| Crystal | Space group | Case | Method | Result | lab value |
|---|---|---|---|---|---|
| GeSi2O6 | C2, no. 5 | - | PET-OMAD-S (machine-learned potential) | wavenumber of the lowest-lying optical phonon at the Brillouin zone centre (negative if imaginary) 120.0 cm-1 | - |
| GeBiSbS4 | R3m, no. 160 | - | rVV10 | wavenumber of the lowest-lying optical phonon at the Brillouin zone centre (negative if imaginary) 40.70 cm-1 | - |
| NbMnC | Pnc2, no. 30 | - | SevenNet-0 (machine-learned potential) | wavenumber of the lowest-lying optical phonon at the Brillouin zone centre (negative if imaginary) -45.75 cm-1 | - |
| rocksalt sodium bromide | Fm-3m, no. 225 | biaxially strained by +1.5% in the (111) plane, cell otherwise fixed | PBE | wavenumber of the lowest-lying optical phonon at the Brillouin zone centre (negative if imaginary) 115.5 cm-1; one-third of the trace of the high-frequency dielectric tensor 2.803; n_avg (long-wavelength limit, mean over directions) 1.674; refractive index difference n_e − n_o 0.000 | unstrained NaBr (B1, Fm-3m): refractive index = 1.6412 (at 589 nm); unstrained NaBr (NaCl structure, Fm-3m): electronic permittivity = 2.6 (290 K) |
| ScCa2TaO6 | Pmm2, no. 25 | - | MACE-MPA-0 (machine-learned potential) | wavenumber of the lowest-lying optical phonon at the Brillouin zone centre (negative if imaginary) 66.99 cm-1 | - |
| ordered In0.5Ga0.5S | P-6m2, no. 187 | - | PBE+D3(BJ) | wavenumber of the lowest-lying optical phonon at the Brillouin zone centre (negative if imaginary) 13.24 cm-1 | - |
| B2 RuAl | Pm-3m | +2.4% uniaxial strain along [001], other dimensions held | PBE | wavenumber of the lowest-lying optical phonon at the Brillouin zone centre (negative if imaginary) 292.9 cm-1 | - |
| ferroelectric LiNbO3 | R3c | +2.4% uniaxial strain along [11-20], other dimensions held | SevenNet-0 (machine-learned potential) | wavenumber of the lowest-lying optical phonon at the Brillouin zone centre (negative if imaginary) 131.2 cm-1 | - |